monoclinic AlB₂N₃ in C2/m, under 0.5 GPa pressure by vdW-DF (remark: doubtful) => m_h* (harmonic average over directions) 1.082 mₑ
orthorhombic Ti₂Pd₂GaSb in Ama2 by HSE06 => ΔE relative to the I4̄2d configuration -2.177 meV atom⁻¹